DFT results

Fe1 In1 O6 Zn3 (R3m, #160) | r2SCAN+U and HSE06 | electronic dielectric constant: 4.10 | ε_ionic: 6.52 | refr. index: 2.02 | optical anisotropy Δn: 0.001 | below-gap reflectance: 0.115 | αe: 15.9 Å³ per formula unit
Mg4 O1 Sb2 (I4/mmm, #139) | r²SCAN | electronic dielectric constant: 9.94 | ε_ionic: 15.9 | refr. index: 3.15 | optical anisotropy Δn: 0.071 | below-gap reflectance: 0.269 | αe: 24.0 Å³ per formula unit
Cu1 K1 Se3 U1 (Cmcm, #63) | r2SCAN+rVV10 and HSE06 | electronic dielectric constant: 6.13 | ε_ionic: 5.10 | refr. index: 2.48 | optical anisotropy Δn: 0.557 | below-gap reflectance: 0.180 | αe: 23.5 Å³ per formula unit
Ag1 Bi1 Mo2 O8 (I-4m2, #119) | HSE | electronic dielectric constant: 4.21 | refr. index: 2.05 | optical anisotropy Δn: 0.181 | below-gap reflectance: 0.119 | αe: 22.8 Å³ per formula unit